Calculated properties

Q: What does BEEF-vdW on rev-vdW-DF2 geometries give for an ordered monolayer of the carboxylic acid C13H23F3O2 (R-COOH → RCOO* + H*, R = 12,12,12-trifluorododecyl, H* on a surface anion) on clean (10-10) facet of AlN (3.24 molecules per nm², 1 per cell) (remark: not checked against measurements)?
A: The energy change per molecule on reaction of the gas with the uncoated surface (negative if energy is released) is -5.23 eV.